Computed values

When BaSiBi2 (space group Cmcm) is calculated with PBEsol (remark: doubtful), the electronic density of states near the Fermi level (within about 0.2 eV) is 0.396 states/eV per atom.
We ran PBEsol on Zr2VW3 (space group P4/mmm) and found that its electronic density of states near the Fermi level (within about 0.2 eV) is 1.315 states/eV per atom, its G_Hill is 38.89 GPa, its modulus of elasticity (Hill average) is 109.2 GPa, its elastic tensor component C11 is 249.9 GPa, its elastic tensor component C12 is 171.7 GPa and its elastic tensor component C13 is 154.8 GPa.
We ran HSE06 on RhV3Sc2 (space group #166) and found that its electronic density of states near the Fermi level (within about 0.2 eV) is 1.018 states/eV per atom, its elastic tensor component C11 is 161.3 GPa, its elastic tensor component C12 is 143.9 GPa, its elastic tensor component C13 is 122.4 GPa, its elastic tensor component C33 is 227.4 GPa and its elastic tensor component C44 is 38.61 GPa.
We ran TASK on HfCe2N2S2 (space group #139) and found that its electronic density of states near the Fermi level (within about 0.2 eV) is 0.991 states/eV per atom, its near-EF spin polarization is 99.95 % and its largest atomic spin magnetic moment is 0.985 μB.